Computed values

formula; symmetry; system; functional; remark; highest zone-center phonon [cm⁻¹]
hexagonal WC; P-6m2; +2.25% biaxial strain in the (10-10) plane, other dimensions held; CHGNet 0.3.0 (machine-learned potential); without LO-TO splitting; 310